Computed values

Q: What does r2SCAN with HSE06 band edges give for MoRu on amorphous Al2O3 (remark: a learned potential made the glass; doubtful)?
A: The p-type Schottky barrier is 4.284 eV.

Task: estimate the r2SCAN with HSE06 band edges result for the crystalline Ta₃Ru/HfO₂ interface, with 7 interfacial O atoms per nm² (remark: a learned potential made the glass; doubtful).
Answer: p-type Schottky barrier 3.857 eV

Q: What does r2SCAN with HSE06 band edges give for the crystalline HfC/ZrO₂ interface, with 7 interfacial O atoms per nm² (remark: a learned potential made the glass; doubtful)?
A: The p-type Schottky barrier is 4.067 eV.

Task: estimate the r2SCAN with HSE06 band edges result for the largely disordered Lu₃Ag/ZrO₂ interface, with 7 interfacial O atoms per nm² (remark: a learned potential made the glass; doubtful).
Answer: p-type Schottky barrier 4.449 eV

Task: estimate the r2SCAN with HSE06 band edges result for the NbTa/SiO₂ interface (remark: a learned potential made the glass; doubtful).
Answer: p-type Schottky barrier 5.205 eV

Q: What does r2SCAN with HSE06 band edges give for the crystalline PtTc/HfO₂ interface, with 2 interfacial O atoms per nm² (remark: a learned potential made the glass; doubtful)?
A: The p-type Schottky barrier is 2.962 eV.

Task: estimate the r2SCAN with hybrid band edges result for the CaZrO₃/GaN insulator-semiconductor interface (remark: a learned potential made the glass).
Answer: hole tunneling barrier 1.033 eV

Task: estimate the r2SCAN+rVV10 with HSE06 band edges result for RhSi(100)/Bi₁₂SiO₂₀(100) (remark: this method failed a lab check: a barrier's change between two metals on one substrate).
Answer: p-type Schottky barrier 2.42 eV

Q: What does r2SCAN with HSE06 band edges give for the crystalline MoZrN₂/HfSiO₄ interface (remark: a learned potential made the glass; doubtful)?
A: The p-type Schottky barrier is 3.61 eV.

Task: estimate the r2SCAN with HSE06 band edges result for the Mg₃Nb/Al₂O₃ interface (remark: a learned potential made the glass; doubtful).
Answer: p-type Schottky barrier 4.892 eV

Q: What does r2SCAN with HSE06 band edges give for the Hf₃Re/SiO₂ interface (remark: a learned potential made the glass; doubtful)?
A: The p-type Schottky barrier is 5.637 eV.

Q: What does r2SCAN with hybrid band edges give for the Dy₂Hf₂O₇/GaN insulator-semiconductor interface (remark: a learned potential made the glass; 4f levels left out)?
A: The hole tunneling barrier is 1.132 eV.

Q: What does r2SCAN with HSE06 band edges give for the largely disordered PtTl/ZrO₂ interface, with 2 interfacial O atoms per nm² (remark: a learned potential made the glass; doubtful)?
A: The p-type Schottky barrier is 2.712 eV.

Task: estimate the r2SCAN with HSE06 band edges result for the crystalline Ru₃Pd/ZrO₂ interface, with 4.5 interfacial O atoms per nm² (remark: a learned potential made the glass; doubtful).
Answer: p-type Schottky barrier 2.846 eV

Q: What does r2SCAN with HSE06 band edges give for the crystalline Ru₃Pt/Al₂O₃ interface (remark: a learned potential made the glass; doubtful)?
A: The p-type Schottky barrier is 3.387 eV.

Task: estimate the r2SCAN with HSE06 band edges result for crystalline IrRu on amorphous ZrO2 (remark: a learned potential made the glass; doubtful).
Answer: p-type Schottky barrier 3.225 eV